AgAuMn(110) surface (I4mm, tetragonal), d_slab = 11.7 Å by DFT (r2SCAN) → E_vac − EF 4.47 eV
Sc3CuAl2, (101) film, about 12 Å thick ({310} on the underlying cubic axes), with Mg for the outermost Al by DFT-PBEsol → mean nearest-neighbour distance 2.807 Å, vertical height h between the lowest and highest atoms 12.04 Å, separation between a replacement atom and the closest atom in the rest of the thin film 3.040 Å
Ag2S (P212121), (001) surface, 3.5 Å film by DFT-PBEsol → CBM depth below vacuum 4.03 eV [lab value: Ag2S (P21/c): electron affinity 3.66 eV]
CdZnZr4O (P-1, triclinic) by DFT (r2SCAN) → mean shortest distance from Cd to any other atom 2.607 Å
MgCa5Te6 (C2/m, monoclinic) by SG4 (remark: doubtful: it includes the strain energy of another functional's geometry) → enthalpy of formation -1.44 eV per atom
ferroelectric lithium metaniobate (R3c, rhombohedral), Br atom occupying an O lattice site, 1 of 24 replaced by optB88-vdW → calculated largest energy gap near the Fermi level 2.579 eV, calculated E_gap (HOMO-LUMO) 0.000 eV [lab value: undoped LiNbO3 (R3c): band gap 4.0 eV (approximate value)]
PtAg3 (Pm-3m), Zn substituting for Ag, 1 in 24 by OFR2 → average DOS within approximately ±0.4 eV of the Fermi level 0.291 states/eV per atom
Nb2Ti5(001) surface (C2/c, monoclinic), d_slab = 5.4 Å by DFT (r2SCAN) (remark: doubtful: the cells may differ in a second way, such as a distortion that only some of them made, so their differences needn't come from the stated change) → surface energy σ 2.18 J/m^2
Sc2Ir6B (Fm-3m) by PET-OMat-S (machine-learned potential) → atomic volume 14.6 Å^3/atom
Ti2CoS4(001) surface (C2/m, monoclinic), d_slab = 15.3 Å by DFT-PBEsol → E_vac − EF 4.99 eV
Ga2ZnLa2 (C2/m, monoclinic), neutral interstitial H, 30-atom host supercell by hybrid DFT (HSE06) → average DOS within approximately ±0.4 eV of the Fermi level 0.424 states/eV per atom
cristobalite-type germanium(IV) oxide(100) surface (P41212, tetragonal), d_slab = 7.5 Å by DFT-PBEsol → CBM depth below vacuum 4.87 eV
BaSr4O5 (C2/m), Se substituting for O (next to 2 Ba and 4 Sr), 10% Se by hybrid DFT (HSE06) → a-axis lattice constant 12.46 Å, lattice parameter b 3.784 Å, cell parameter along the c axis 9.371 Å, average distance from the dopant site to its 6 nearest neighbors 2.940 Å, relative change in mean atomic volume 7.741 %
orthorhombic strontium zirconium trioxide (Pnma, orthorhombic), Mo atom occupying a Zr lattice site, with 12.5% molybdenum by DFT-PBEsol → total magnetic moment per cell 2 μ_B
GaAu2PdSc4 (R-3m, rhombohedral), In atom occupying a Ga lattice site, 1 of 4 replaced by PET-OMAD-S (machine-learned potential) → ΔE_sub 0.36 eV
Pt3Hf2Mg2 (R3m, rhombohedral), neutral Pt vacancy defect (site 1 of 3), pure-element reservoirs, 28-atom supercell by r²SCAN+D3(BJ)-ATM+SOC (remark: doubtful: it includes the strain energy of another functional's geometry) → ΔEf 4.17 eV
ZnCd6S4Se3 (R3m, rhombohedral), P atom occupying a S lattice site (site 3 of 4), 1 of 12 replaced by hybrid DFT (HSE06) (remark: doubtful: a missing or small moment may come from starting with too little spin, or none) → ΔE_sub 2.84 eV
V13Pd3 (Amm2), neutral Pd-on-V antisite (site 2 of 7), 32-atom cell, Pd-rich by PET-MAD-S 1.6 (machine-learned potential) → ΔEf -0.62 eV
Al8Mg3Ca (P3m1, trigonal), Ga atom occupying an Al lattice site (site 4 of 4), 1 of 24 replaced by r²SCAN+SOC → average DOS within approximately ±0.4 eV of the Fermi level 0.407 states/eV per atom
PtNi3Cu2Al4 (P3m1) by DFT (r2SCAN) → enthalpy of formation -0.45 eV per atom
K2HSBr (P21/m, monoclinic), Ba atom occupying a K lattice site (7-fold site), 1 of 12 replaced by optB88-vdW (remark: doubtful: the moment doesn't fit the electron count, so bands are partly filled on this k-mesh) → total magnetic moment per cell 0.888 μ_B, maximum local spin moment 0.039 μ_B
WMoP2Sb2 (Cm), Te substituting for Sb (next to 1 Mo, 1 P and 2 W), 8.33% Te by DFT (r2SCAN) → average DOS within approximately ±0.4 eV of the Fermi level 0.242 states/eV per atom
NbZr2Se6 (C2/m, monoclinic), 2D form, 1-layer by BEEF-vdW (remark: doubtful: it includes the strain energy of another functional's geometry) → enthalpy of formation -1.07 eV per atom
nickel(II) aluminate (I41/amd, tetragonal), vanadium atom occupying an Al lattice site, 1 of 8 replaced by DFT (r2SCAN) (remark: doubtful: the cell isn't fully relaxed) → average DOS within approximately ±0.4 eV of the Fermi level 0.094 states/eV per atom, spin polarization near the Fermi level -12.42 %, total magnetic moment per cell 10 μ_B, maximum local spin moment 1.677 μ_B